Calculated properties

Q: What does HSE give for the Ti$_3$Pt$_5$(110) surface (P4/mmm) (11.7 Å thick film)?
A: The electron work function is 4.48 eV.

Q: What does mBEEF give for the In$_3$Ga$_2$PSb$_4$(11$\bar{2}$0) surface (R3m) (8.8 Å thick film)?
A: The VBM depth below vacuum is 5.05 eV.

Q: What does r²SCAN+D3(BJ) give for an As$_{\mathrm{Zr}}^{×}$ center (14-fold site) in Zr$_6$RhAs$_2$ (P31m) (relative to the pure elements, supercell of 27 atoms)?
A: The E$_{form}$ is 0.12 eV.

Q: What does PET-MAD-S 1.6 (machine-learned potential) give for TlAsSe3 (P21)?
A: The formation enthalpy is -0.22 eV per atom.

Task: estimate the r²SCAN result for the ScNbGe(001) surface (I4/mmm) (14.8 Å thick film).
Answer: surface formation energy 1.01 J/m^2

Task: estimate the r²SCAN result for the CaZnAs(010) surface (C2/m) (6.3 Å thick film).
Answer: computed direct band gap 0.631 eV

Task: estimate the HSE12s result for the BaSr$_2$In$_3$(101) surface (P4/mmm) (7.7 Å thick film).
Answer: mean density of states in a window of roughly ±0.2 eV centred on E$_F$ 0.503 states/eV per atom

Q: What does r²SCAN give for W$_2$Pd$_3$Pt$_3$ (C222)?
A: The mean density of states in a window of roughly ±0.4 eV centred on E$_F$ is 0.566 states/eV per atom and the energy of mixing ΔE$_{mix}$ (reference states: WPd$_3$ and WPt$_3$, both in space group I4/mmm) is -26.82 meV/atom.